SevenNet-l3i5 (machine-learned potential) run on tetragonal ZrVGe2 [No. 123] finished: elastic constant C11 = 148.8 GPa, elastic constant C12 = 148.9 GPa, elastic constant C13 = 39.73 GPa, elastic constant C33 = 255.6 GPa, elastic constant C44 = -5.24 GPa